Computed values

Within r2SCAN+rVV10, Cs2LiCrCl6 (space group P-3m1) is found to have a density of 3.41 g cm⁻³, an E_hull (compound itself excluded from the hull) of -28 meV per atom and a cohesive energy Ec of 3.57 eV atom⁻¹.

silver copper oxide (AgCuO2) (space group C2/m, monoclinic) was studied in r2SCAN+rVV10, where its density equals 7.28 g cm⁻³, its E_hull (compound itself excluded from the hull) equals 32 meV per atom, its cohesive energy Ec equals 3.77 eV atom⁻¹ and its DOS(EF) equals 0.15 per eV per atom.

magnesium manganese telluride (MgMn4Te5) (space group C2221, orthorhombic) was studied in r2SCAN+rVV10, where its maximum local magnetic moment equals 4.45 μ_B, its saturation magnetic polarisation Js equals 0.00 T and its energetic preference for ferromagnetism over the lowest-lying alternative ordering equals -116 meV per magnetic atom.

elpasolite Cs2NaLuF6 was studied in DFT-HSE06, where its calculated energy gap equals 8.8 eV.

zinc-blende BP (space group F-43m) was studied in DFT-r2SCAN, where its formation energy from the elements equals -0.5 eV atom⁻¹. In experiments on it, the formation enthalpy is -0.5985 eV/atom (cubic, 298 K).

Within DFT-r2SCAN, K2PdTeO5 (space group Imma, orthorhombic) is found to have a density of 5.00 g cm⁻³, an E_hull (compound itself excluded from the hull) of 44 meV per atom and a cohesive energy Ec of 3.77 eV atom⁻¹.

Within r2SCANh, lithium barium titanium nitride (Li4Ba3Ti2N6) (space group Pnnm, orthorhombic) is found to have a formation energy from the elements of -1.0 eV atom⁻¹.

Within r2SCAN+rVV10, lithium cerium selenide (Li2CeSe3) (space group Cmmm, orthorhombic) is found to have a formation energy from the elements of -1.6 eV atom⁻¹.

Within r2SCAN+U, silver nickel chloride (AgNi3Cl8) (space group P2/m, monoclinic) (remark: the magnetic order is undecided) is found to have a maximum local magnetic moment of 1.67 μ_B, a saturation magnetic polarisation Js of 0.00 T and an energetic preference for ferromagnetism over the lowest-lying alternative ordering of -1 meV per magnetic atom.

Within TASK, ordered AgIn0.5Ga0.5S2 (space group I-4, tetragonal) is found to have a calculated direct–fundamental bandgap difference (TASK) of 0.00 eV.

barium strontium silver antimonide (Ba2SrAg3Sb3) (space group P6322, hexagonal) was studied in DFT-HSE06, where its calculated Eg^dir equals 1.02 eV.

intermetallic Ti2CoCu (space group P3m1, trigonal) was studied in DFT-r2SCAN, where its maximum local magnetic moment equals 1.54 μ_B, its saturation magnetic polarisation Js equals 0.00 T and its abs(P(EF)) equals 50 %.